{"compound": "β-Si3N4", "space_group": "No. 176", "system": "interstitial Rh atom, charge -1", "method": "DFT (r2SCAN)", "remark": "such values missed their lab check; the frozen core may make Si's shifts 10 to 20% too large", "initial-state Si 2p core-level shift ΔEB with respect to the perfect crystal for the atom at 2.5 Å from the defect centre [eV]": -0.62, "initial-state Si 2p core-level shift ΔEB with respect to the perfect crystal for the atom at 2.6 Å from the defect centre [eV]": -0.47, "initial-state Si 2p core-level shift ΔEB with respect to the perfect crystal for the atom at 2.7 Å from the defect centre [eV]": -0.37, "initial-state Si 2p core-level shift (CLS) in binding energy vs. pristine bulk, mean over 2 atoms 3.0 Å from the defect centre [eV]": -0.43, "initial-state Si 2p core-level shift ΔEB with respect to the perfect crystal for the atom at 3.1 Å from the defect centre [eV]": -0.40, "initial-state Si 2p core-level shift (CLS) in binding energy vs. pristine bulk, mean over 2 atoms 3.9 Å from the defect centre [eV]": -0.50}
{"compound": "4H-SiC", "space_group": "No. 186", "system": "C vacancy, 4H polytype, charge +2, on the C site with 4 Si at 1.89 Å", "method": "DFT (r2SCAN)", "remark": "such values missed their lab check; the frozen core may make Si's shifts 10 to 20% too large", "initial-state Si 2p core-level shift (CLS) in binding energy vs. pristine bulk, mean over 3 atoms 2.0 Å from the defect centre [eV]": 1.38, "initial-state Si 2p core-level shift ΔEB with respect to the perfect crystal for the atom at 2.1 Å from the defect centre [eV]": 1.48}
{"compound": "c-Si", "system": "interstitial F atom complexed with substitutional B, charge 0", "method": "DFT (r2SCAN)", "remark": "such values missed their lab check; one k-point can split like atoms by about 0.3 eV; the frozen core may make Si's shifts 10 to 20% too large", "initial-state Si 2p core-level shift (CLS) in binding energy vs. pristine bulk, mean over 2 atoms 5.4 Å from the defect centre [eV]": 0.13}
{"compound": "α-quartz SiO2", "space_group": "No. 154", "system": "interstitial H atom, charge -1", "method": "DFT (r2SCAN)", "remark": "such values missed their lab check; the frozen core may make Si's shifts 10 to 20% too large", "initial-state Si 2p core-level shift ΔEB with respect to the perfect crystal for the atom at 3.6 Å from the defect centre [eV]": -1.23, "initial-state Si 2p core-level shift ΔEB with respect to the perfect crystal for the atom at 4.6 Å from the defect centre [eV]": -1.27}
{"compound": "Si2N2O", "space_group": "No. 36", "system": "F at the O position complexed with F at the O position, charge 0", "method": "DFT (r2SCAN)", "remark": "such values missed their lab check; the frozen core may make Si's shifts 10 to 20% too large", "initial-state Si 2p core-level shift ΔEB with respect to the perfect crystal for the atom at 1.4 Å from the defect centre [eV]": -0.02, "initial-state Si 2p core-level shift ΔEB with respect to the perfect crystal for the atom at 1.6 Å from the defect centre [eV]": -0.23, "initial-state Si 2p core-level shift ΔEB with respect to the perfect crystal for the atom at 2.8 Å from the defect centre [eV]": 0.59, "initial-state Si 2p core-level shift ΔEB with respect to the perfect crystal for the atom at 2.9 Å from the defect centre [eV]": 0.85}
{"compound": "zinc-blende Si0.5Ge0.5", "system": "interstitial Zn atom, an ordered alloy, charge +2", "method": "DFT (r2SCAN)", "remark": "such values missed their lab check; one k-point can split like atoms by about 0.3 eV; the frozen core may make Si's shifts 10 to 20% too large", "initial-state Si 2p core-level shift (CLS) in binding energy vs. pristine bulk, mean over 4 atoms 2.5 Å from the defect centre [eV]": 0.84, "initial-state Si 2p core-level shift (CLS) in binding energy vs. pristine bulk, mean over 5 atoms 4.6 Å from the defect centre [eV]": 0.48}
{"compound": "HfSiO4", "space_group": "I41/amd", "system": "Si on Hf's site, charge -2", "method": "DFT (r2SCAN)", "remark": "such values missed their lab check; the frozen core may make Si's shifts 10 to 20% too large", "initial-state Si 2p core-level shift ΔEB with respect to the perfect crystal for the atom at 0.0 Å from the defect centre [eV]": -1.80, "initial-state Si 2p core-level shift ΔEB with respect to the perfect crystal for the atom at 2.9 Å from the defect centre [eV]": -0.78, "initial-state Si 2p core-level shift ΔEB with respect to the perfect crystal for the atom at 3.1 Å from the defect centre [eV]": -0.96, "initial-state Si 2p BE shift vs. pristine bulk (one atom at 3.4 Å from the defect center, lower-valued of 2 distinct environments there) [eV]": -0.42, "initial-state chemical shift of the silicon 2p binding energy, referenced to the perfect lattice, for the atom with the higher value of 2 distinct kinds lying 3.4 Å from the centre of the defect [eV]": -0.34, "initial-state Si 2p core-level shift ΔEB with respect to the perfect crystal for the atom at 4.0 Å from the defect centre [eV]": -1.01}